Simulation summary

crystal; symmetry; functional; average volume per atom [Å³/atom]
La4FeSi5O18; Pm; r2SCAN; 14.5